- KRhSe2 (R-3m), on the lattice of RbRhSe2: MN15 theoretical smallest direct gap 3.368 eV
- InAu<sub>2</sub>Pd (I-4m2, No. 119): PBEsol density of states within about 0.2 eV of the Fermi level 0.391 states/eV per atom, mean Fermi velocity 8.631 10⁵ m/s, shear modulus (Hill average) 27.32 GPa, Young's modulus (Hill average) 77.41 GPa, energy relative to the P4/mmm structure 9.82 meV/atom, Poisson's ratio (Hill average) 0.417
- Pb<sub>3</sub>BaSe<sub>4</sub> (Cmmm, No. 65): BEEF-vdW bulk modulus 41 GPa
- NiLaSi<sub>2</sub> (R-3m, No. 166): r2SCAN lowest optical phonon at the zone centre (negative if imaginary) 137.1 cm⁻¹, resistivity from phonons at 300 K (in the basal plane) 17.15 μΩ cm, resistivity from phonons at 300 K (along c) 26.42 μΩ cm, electron-phonon coupling constant λ 0.297, electrons' mean free path at 300 K 8.799 nm
- Ni<sub>2</sub>Nb (Immm, No. 71), biaxially strained by +1.2% in the (001) plane: LDA+SOC density of states within about 0.2 eV of the Fermi level 0.738 states/eV per atom, mean Fermi velocity 3.550 10⁵ m/s
- Cd3HgS3Se (Pm): PBEsol bulk modulus 58 GPa
- LiBSe<sub>2</sub> (I-42d, No. 122): r²SCAN+D3(BJ) lowest optical phonon at the zone centre (negative if imaginary) 95.14 cm⁻¹, mean electronic relative permittivity 5.809, long-wavelength refractive index (mean over directions) 2.410, birefringence (extraordinary less ordinary index) 0.014
- bismuth antimonate (BiSbO<sub>4</sub>) (P1, No. 1): PBEsol mean electronic relative permittivity 6.556, long-wavelength refractive index (mean over directions) 2.560